## reaction FeCl(CO)4(g) + e⁻ → Fe(CO)4(g) + Cl⁻(g)
ωB97M-V//ωB97X-D3(BJ) results
remark: not checked against measurements; a ground state's spin is unsure
thermochemical threshold energy at 0 K: -0.35 eV

## reaction SiFClBr2(g) + e⁻ → SiFClBr(g) + Br⁻(g)
B2GP-PLYP-D3(BJ)//ωB97X-D3(BJ) results
remark: not checked against measurements
thermochemical threshold energy at 0 K: 0.69 eV

## gas-phase EI fragmentation pathway ZnHCl + e⁻ → ZnCl + H⁺ + 2e⁻
r²SCAN-D4//ωB97X-D3(BJ) results
remark: not checked against measurements
thermochemical threshold energy at 0 K: 16.94 eV

## electron-attachment-induced fragmentation of vapor-phase GeCl2Br into GeClBr⁻ and neutral Cl
ωB97M-V//ωB97X-D3(BJ) results
remark: not checked against measurements
thermochemical threshold energy at 0 K: 0.43 eV

## dissociative (e,2e) reaction of gas-phase RuO2H2 leading to atomic H and rearranged RuO2H⁺
B2GP-PLYP-D3(BJ)//ωB97X-D3(BJ) results
remark: not checked against measurements
thermochemical threshold energy at 0 K: 12.29 eV

## the gas-phase dissociative ionization e⁻ + Fe(C4H6)(CO) → Fe(CO) + 1,3-C4H6⁺ + 2 e⁻, ligand: butadiene
r²SCAN-D4//ωB97X-D3(BJ) results
remark: not checked against measurements; a ground state's spin is unsure
thermochemical threshold energy at 0 K: 11.24 eV

## gas-phase ion-pair dissociation e⁻ + AsOCl2 → AsOCl⁺ + Cl⁻ + e⁻
ωB97M-V//ωB97X-D3(BJ) results
remark: not checked against measurements
thermochemical threshold energy at 0 K: 8.33 eV

## gas-phase reaction e + W(PF3) → PF3⁺ + W + 2e
PBE0-D3(BJ)//ωB97X-D3(BJ) results
remark: not checked against measurements; includes a large, rough spin-orbit shift; a ground state's spin is unsure
thermochemical threshold energy at 0 K: 12.19 eV

## gas-phase dissociative ionization e⁻ + SiH(NMe2) → SiH + NMe2⁺ + 2 e⁻
B2GP-PLYP-D3(BJ)//ωB97X-D3(BJ) results
remark: not checked against measurements; a ground state's spin is unsure; the ion is taken intact, though it has a lower isomer
thermochemical threshold energy at 0 K: 12.88 eV

## the gas-phase dissociative ionization e⁻ + TaMe4 → TaMe3 + CH3⁺ + 2 e⁻
r²SCAN-D4//ωB97X-D3(BJ) results
remark: not checked against measurements; a structure keeps a stray imaginary mode; a ground state's spin is unsure
thermochemical threshold energy at 0 K: 13.06 eV

## gas-phase dissociative ionization e⁻ + GaCl3(SMe2) → GaCl2(SMe2)⁺ + Cl + 2 e⁻
ωB97M-V//ωB97X-D3(BJ) results
remark: not checked against measurements
thermochemical threshold energy at 0 K: 10.87 eV

## gas-phase dissociative ionization e⁻ + IrMeF2 → IrMeF + F⁺ + 2 e⁻
B2GP-PLYP-D3(BJ)//ωB97X-D3(BJ) results
remark: not checked against measurements; a ground state's spin is unsure
thermochemical threshold energy at 0 K: 21.86 eV

## reaction CF2ICF2I(g) + e⁻ → CF2ICFI(g) + F⁻(g), parent molecule: tetrafluoro-1,2-diiodoethane
PBE0-D3(BJ)//ωB97X-D3(BJ) results
remark: not checked against measurements
thermochemical threshold energy at 0 K: 1.40 eV

## gas-phase ion-pair dissociation e⁻ + BH(OH)2 → B(OH)2⁺ + H⁻ + e⁻
CCSD(T)//ωB97X-D3(BJ) results
remark: not checked against measurements
thermochemical threshold energy at 0 K: 10.62 eV

## e + Mn(OH)(CO)3 → CO + Mn(OH)(CO)2+ + 2e (dissociative ionization, gas phase)
PBE0-D3(BJ)//ωB97X-D3(BJ) results
remark: not checked against measurements
thermochemical threshold energy at 0 K: 7.90 eV

## gas-phase EI fragmentation pathway GeCl(OH) + e⁻ → Ge(OH) + Cl⁺ + 2e⁻
PBE0-D3(BJ)//ωB97X-D3(BJ) results
remark: not checked against measurements
thermochemical threshold energy at 0 K: 17.26 eV

## RuF⁺ + F + 2e⁻ channel in electron ionization of gaseous RuF2
ωB97M-V//ωB97X-D3(BJ) results
remark: not checked against measurements
thermochemical threshold energy at 0 K: 13.35 eV

## gas-phase dissociative electron attachment e⁻ + Ru(acac)2(CO) → Ru(acac)2⁻ + CO, acac: acetylacetonato
B2GP-PLYP-D3(BJ)//ωB97X-D3(BJ) results
remark: not checked against measurements
thermochemical threshold energy at 0 K: 0.66 eV

## reaction GaCl2(PH3)(g) + e⁻ → GaCl(PH3)(g) + Cl⁻(g)
r²SCAN-D4//ωB97X-D3(BJ) results
remark: not checked against measurements
thermochemical threshold energy at 0 K: -0.97 eV

## gas-phase dissociative ionization e⁻ + Hf(NMe2)(OEt) → Hf(OEt)⁺ + NMe2 + 2 e⁻
ωB97M-V//ωB97X-D3(BJ) results
remark: not checked against measurements
thermochemical threshold energy at 0 K: 9.83 eV

## reaction AsOBr(g) + e⁻ → AsBr(g) + O⁻(g)
ωB97M-V//ωB97X-D3(BJ) results
remark: not checked against measurements
thermochemical threshold energy at 0 K: 3.58 eV

## reaction ZrF2(OH)2(g) + e⁻ → ZrF(OH)2(g) + F⁻(g)
PBE0-D3(BJ)//ωB97X-D3(BJ) results
remark: not checked against measurements
thermochemical threshold energy at 0 K: 3.34 eV

## gas-phase dissociative ionization e⁻ + Mg(NHMe)2 → Mg(NHMe)⁺ + NHMe + 2 e⁻
PBE0-D3(BJ)//ωB97X-D3(BJ) results
remark: not checked against measurements
thermochemical threshold energy at 0 K: 10.05 eV

## gas-phase dissociative electron attachment e⁻ + GeMe3(acac) → GeMe2(acac) + CH3⁻, acac: acetylacetonato
PBE0-D3(BJ)//ωB97X-D3(BJ) results
remark: not checked against measurements
thermochemical threshold energy at 0 K: 2.39 eV

## electron-attachment-induced fragmentation of vapor-phase CHClBrI into CClBrI⁻ and neutral H
CCSD(T)//ωB97X-D3(BJ) results
remark: not checked against measurements
thermochemical threshold energy at 0 K: 1.60 eV

## gas-phase dissociative electron attachment e⁻ + BEtCl → BEt + Cl⁻
CCSD(T)//ωB97X-D3(BJ) results
remark: not checked against measurements
thermochemical threshold energy at 0 K: 0.47 eV

## gas-phase dissociative ionization e⁻ + SnCl3(SMe) → SnCl3⁺ + SMe + 2 e⁻
B2GP-PLYP-D3(BJ)//ωB97X-D3(BJ) results
remark: not checked against measurements
thermochemical threshold energy at 0 K: 11.43 eV

## gas-phase dissociative ionization e⁻ + Cl2 → Cl⁺ + Cl + 2 e⁻, parent molecule: chlorine
r²SCAN-D4//ωB97X-D3(BJ) results
thermochemical threshold energy at 0 K: 15.50 eV

## gas-phase dissociative electron attachment e⁻ + Zr(NH2)(NMe2) → Zr(NH2) + NMe2⁻
PBE0-D3(BJ)//ωB97X-D3(BJ) results
remark: not checked against measurements; a ground state's spin is unsure
thermochemical threshold energy at 0 K: 3.43 eV

## gas-phase ion-pair formation e⁻ + CuCp(CO) → Cu(CO)⁺ + Cp⁻ + e⁻
ωB97M-V//ωB97X-D3(BJ) results
remark: not checked against measurements
thermochemical threshold energy at 0 K: 8.47 eV

## gas-phase ion-pair formation e⁻ + tBu → Me2C=CH2⁺ + H⁻ + e⁻, parent molecule: tert-butyl radical
B2GP-PLYP-D3(BJ)//ωB97X-D3(BJ) results
remark: not checked against measurements
thermochemical threshold energy at 0 K: 9.96 eV

## SnBr3⁺ + H + 2e⁻ channel in electron ionization of gaseous SnHBr3
CCSD(T)//ωB97X-D3(BJ) results
remark: not checked against measurements
thermochemical threshold energy at 0 K: 11.08 eV